Within PBEsol on HSE06 geometries, a Pb-for-Zr substitution ($\mathrm{Pb_{Zr}}$) in baddeleyite (ZrO$_2$) (charge +1, spin 1/2, about C1 symmetry, nucleus: Zr with 7 O at 2.08 to 2.23 Å, 2.08 Å from the atom with the most spin) (remark: the isotropic part lacks core polarization) is found to have an anisotropic component (A∥ − A$_{iso}$)/2 of the ⁹¹Zr hyperfine tensor of -0.40 MHz.